{"compound": "α-cristobalite SiO2(101) slab bearing 4.9 single silanols (≡Si-OH) per square nanometer of surface", "system": "band of the bend of OH bonded to Si (mixed with the Si-O stretch of OH bonded to Si; motion of the slab's own bonds; the 2nd highest in wavenumber of 3 such; one mode per cell) at the reacting site after the step Ta-O-H* + HfCl4 → Ta-O-HfCl3* + HCl (earlier: TaCl5 binds at O-H and loses Cl as HCl, then H2O replaces the grafted group's Cl with OH, releasing HCl (four times)), cell area 1.6 nm²", "method": "PBEsol", "remark": "not checked against measurements; the product may have lower forms", "IIR per cell (E ⊥ surface) [km/mol]": 2.8}